{"formula": "(010) double perovskite MgLa2ZrO6 surface", "case": "8.6 Å thick film", "xc": "WC", "ionization potential [eV]": 5.41}
{"formula": "Hf2Zr2S5Se3", "sg": "Pm", "xc": "r2SCAN+D3(BJ)", "lattice constant a [Å]": 6.393, "lattice constant b [Å]": 3.695, "lattice constant c [Å]": 11.99}
{"formula": "(101) Co2PtAl3 surface", "sg": "P4/mmm", "case": "10.7 Å thick film", "xc": "HISS", "density of states within about 0.2 eV of the Fermi level [states/eV per atom]": 0.195}
{"formula": "ScAlGe", "case": "(100) film, film thickness ~8 Å, plane indexed on the ordered lattice, Ga replacing the outermost Al atoms", "xc": "HSE06", "work function [eV]": 3.15}